We ran r2SCAN on the tetragonal Mo5Si3(1 0 0) surface (I4/mcm) (terminated by Mo over Si) and found that its specific surface energy is 2.55 J/m².
We ran r²SCAN+U on the Ca2CoO6W(1 0 -1) surface (P2_1/c) (terminated by O over O) and found that its specific surface energy is 1.17 J/m².
We ran r2SCAN on the (001) surface of Rh2MoO6 (P42/mnm) (ending in Rh over 2 O) and found that its specific surface energy is 1.60 J/m².
When the (10-11) surface of rhombohedral Ni3Se2 (R32) (ending in NiSe over Ni) is calculated with r2SCAN, the specific surface energy is 0.71 J/m².
We ran r2SCAN on the Al3IrLa3Si2(10-10) surface (P-62m) (terminated by La over Si) and found that its specific surface energy is 1.06 J/m².
We ran r2SCAN on the (110) surface of Sc2Pd2In (P4/mbm) (ending in half a plane of In over Sc) and found that its specific surface energy is 1.48 J/m².
We ran r2SCAN on the O4SiZn2(0 0 1) surface (Pbca) (terminated by 2 O over Zn) and found that its specific surface energy is 0.72 J/m².
We ran r²SCAN+U on the (110) surface of Mn5O8 (C2/m) (ending in O over O and Mn) and found that its specific surface energy is 1.12 J/m².
We ran r2SCAN on the β-B3Si(0 1 0) surface (terminated by a half layer of Si over Si) and found that its specific surface energy is 2.07 J/m².
When the AlHf2(1 0 0) surface (I4/mcm) (terminated by Hf over Al) is calculated with r2SCAN, the specific surface energy is 2.19 J/m².
When the (0001) surface of Hf4NbC5 (R-3m) (ending in half a plane of Nb over C) is calculated with r2SCAN, the specific surface energy is 3.95 J/m².
When the AsRuSb(1 0 0) surface (Pmn2_1) (terminated by a half layer of AsRuSb over AsRuSb) is calculated with r2SCAN, the specific surface energy is 1.34 J/m².
When the Heusler HoPd2Sn(1 1 1) surface (terminated by a half layer of Ho over Pd) is calculated with r2SCAN, the specific surface energy is 1.37 J/m².
We ran r2SCAN on the Ca2Ga3Pt2Sn(0 1 0) surface (Cm) (terminated by Ca2Ga3Pt2Sn over Ca2Ga3Pt2Sn) and found that its specific surface energy is 1.16 J/m².
We ran r²SCAN+U on the (01-12) surface of NiPdF6 (R-3) (ending in half a plane of F over 2 F and NiPd) and found that its specific surface energy is 0.50 J/m².
When the (21-34) surface of HfNb3O6 (R-3) (ending in HfNb3O6 over HfNb3O6) is calculated with r2SCAN, the specific surface energy is 1.53 J/m².
When the D019 Co3Pt(10-11) surface (terminated by 2 Co over CoPt) is calculated with r2SCAN, the specific surface energy is 2.36 J/m².
We ran r²SCAN+U on the CoO5Zn4(11-20) surface (P3m1) (terminated by CoO5Zn4 over CoO5Zn4, pattern: 1 of 2 that end so) and found that its specific surface energy is 1.19 J/m².
We ran r2SCAN on the O4SrY2(1 0 0) surface (Pnma) (terminated by a half layer of Sr over O) and found that its specific surface energy is 1.19 J/m².
We ran r²SCAN+rVV10 on the antiperovskite InLa3N(1 1 0) surface (terminated by a half layer of La over LaInN) and found that its specific surface energy is 1.18 J/m².
We ran r2SCAN on the Ga5Mn2(3 1 0) surface (P4/mbm) (terminated by Ga over Mn) and found that its specific surface energy is 0.99 J/m².
We ran r²SCAN+rVV10 on the BiMgSbSr2(1 0 0) surface (Cmc2_1) (terminated by BiMgSbSr2 over BiMgSbSr2) and found that its specific surface energy is 0.88 J/m².
We ran r2SCAN on the AsNiRh(1 1 1) surface (P4/nmm) (terminated by As over Rh) and found that its specific surface energy is 1.38 J/m².
When the F2HNa(0 1 0) surface (Pnnm) (terminated by F over NaH) is calculated with r2SCAN, the specific surface energy is 0.26 J/m².
We ran r2SCAN on the (10-10) surface of LaPdP (P63/mmc) (ending in PdP over 2 La) and found that its specific surface energy is 1.42 J/m².
We ran r2SCAN on the (101) surface of SrPd2Si2 (I4/mmm) (ending in half a plane of Sr over Pd) and found that its specific surface energy is 1.09 J/m².
We ran r²SCAN+rVV10 on the rock salt AsLa(1 1 0) surface (terminated by a half layer of AsLa over AsLa) and found that its specific surface energy is 1.13 J/m².
We ran r2SCAN on the Al7Au3Ho(0001) surface (R-3c) (terminated by a half layer of Ho over 3 Al) and found that its specific surface energy is 1.63 J/m².
When a (1 0 0)-oriented surface of ruthenarsenite (AsRu) (terminated by a half layer of Ru over As) is calculated with r2SCAN, the specific surface energy is 2.04 J/m².
We ran r2SCAN on the ordered Ba0.5Ca0.5O2(1 1 0) surface (P-1) (terminated by O over O and BaCa) and found that its specific surface energy is 0.36 J/m².
When the In3Pd2(0001) surface (P-3m1) (terminated by In over Pd) is calculated with r2SCAN, the specific surface energy is 1.06 J/m².
We ran r²SCAN+rVV10 on the Ba2GeLaSe5(1 0 0) surface (Cmc2_1) (terminated by Ba2GeLaSe5 over Ba2GeLaSe5) and found that its specific surface energy is 0.86 J/m².